Calculated properties

mBEEF run on AlSiO3, (10-10) film, about 8 Å thick (on the ordered crystal's own axes), with S for the outermost O finished: EA = 2.59 eV